DFT results

Task: estimate the LAK on r²SCAN geometries result for an O atom (bonded to 4 In; 2.59 Å from the defect) at interstitial H (charge -1; as H on metal; nearest metals In at 1.9 Å, In at 2.0 Å, In at 2.9 Å, In at 3.0 Å and In at 3.2 Å) in amorphous In2O3 (remark: such values missed their lab check; a learned potential made the glass; usually not the lowest form at this charge).
Answer: quadrupole coupling C_Q of ¹⁷O 3.14 MHz

Task: estimate the r²SCAN result for an O atom (bonded to 2 In and 1 Zn; 3.02 Å from the defect) at an O vacancy (charge +2; the missing O was bonded to 4 In; nearest metals In at 2.3 Å, In at 2.3 Å, In at 2.3 Å, In at 2.5 Å and In at 3.3 Å) in amorphous indium-zinc oxide (1:1 In:Zn) (remark: not checked against measurements; a learned potential made the glass; the structure isn't a minimum in HSE06; includes a lasting rearrangement of the glass; without the cell's charged background, about 0.2 eV higher per unit of positive charge; with the core hole its sign may differ).
Answer: initial-state O 1s binding-energy shift (relative to its element's mean in the defect-free film) -0.35 eV and initial-state O 1s binding-energy shift (relative to the same atom without the defect) 0.01 eV

Q: What does ωB97M-V//ωB97X-D3(BJ) give for the gas-phase dissociation SiMe2(vinyl)⁺ → SiMe2 + C2H3⁺ (remark: not checked against measurements)?
A: The dissociation energy at 0 K is 5.46 eV.

Q: What does ωB97M-V//ωB97X-D3(BJ) give for gaseous AsO2 (name: arsenic dioxide)?
A: The change in the anion's energy on relaxing from the neutral's geometry is -0.23 eV.

Task: estimate the r²SCAN result for TaN in No. 187 (structure type WC, compressive load ∥ [0001], other σ_ij = 0) (remark: past the first instability in r2SCAN).
Answer: distance between the Ta-N neighbours that the load stretches most (at 22% compressive strain) 2.123 Å, distance between the Ta-N neighbours that the load stretches most (at 24% compressive strain) 2.124 Å, distance between the Ta-N neighbours that the load stretches most (at 25% compressive strain) 2.135 Å, distance between the Ta-N neighbours that the load stretches most (at 25.5% compressive strain) 2.144 Å and distance between the Ta-N neighbours that the load stretches most (at 26% compressive strain) 2.163 Å

Task: estimate the r²SCAN-D4//ωB97X-D3(BJ) result for the gas-phase dissociative electron attachment e⁻ + AuMe(NH3) → AuMe⁻ + NH3 (remark: not checked against measurements).
Answer: thermochemical threshold energy at 0 K 0.60 eV

Q: What does transition-state theory on HSE06-D3(BJ)//r²SCAN+rVV10 give for the reaction O-H* + BuCHCH2 → O-(BuCHCH2·H)* (BuCHCH2 = 1-hexene) on methylated amorphous SiO2 with 2.8 Si-CH3/nm² and 1.4 OH/nm² (model of SiOCH) (1.45 nm² slab cell, gas phase at 10 Pa) (remark: r2SCAN+rVV10 missed its lab check on sticking probabilities; one patch of a glass that a learned potential made; the slab may have a lower form)?
A: The log10 of the net rate per site in s⁻¹, ignoring competing reactions (150 °C) is -15.8, the log10 of the net rate per site in s⁻¹, ignoring competing reactions (250 °C) is -13.1, the log10 of the net rate per site in s⁻¹, ignoring competing reactions (350 °C) is -11.2 and the log10 of the net rate per site in s⁻¹, ignoring competing reactions (450 °C) is -9.8.

Q: What does PBEsol + Boltzmann transport give for D022 Al3Hf in I4/mmm (D022 structure) (remark: the same calculation in r2SCAN missed its lab check)?
A: The electron mean free path at 295 K, as ρλ over the phonon-limited resistivity (along a) is 15.6 nm, the electron mean free path at 295 K, as ρλ over the phonon-limited resistivity (along c) is 15.6 nm, the current-weighted electron mean free path at 295 K (along a) is 16.8 nm and the current-weighted electron mean free path at 295 K (along c) is 16.2 nm.